Q: What does EAM (force field) give for Zr3PdNiCuAl3 (No. 174) (-0.75% (11-20) biaxial strain)?
A: The total energy per atom referenced to zero strain is 0.459 meV per atom and the mean in-plane stress σ∥ (positive = tensile) is -0.574 GPa.

Q: What does SevenNet-l3i5 (machine-learned potential) give for PdCuAsO (No. 129) ((001) plane strained biaxially by +1.5%, remaining dimensions unchanged)?
A: The total energy per atom referenced to zero strain is 6.161 meV per atom and the mean in-plane stress σ∥ (positive = tensile) is 3.690 GPa.

Q: What does rVV10 give for SrPbGe2O6 (Fm-3m) (-0.75% uniaxial strain along [111])?
A: The total energy per atom referenced to zero strain is 0.692 meV per atom and the σ (uniaxial, tension positive) is -2.326 GPa.

Task: estimate the DFT (PBEsol) result for ordered Si0.5Ge0.5O2 (No. 82) (sheared by +5.4% between the [100] and [001] axes).
Answer: total energy per atom referenced to zero strain 3.103 meV per atom and shear stress τ 1.211 GPa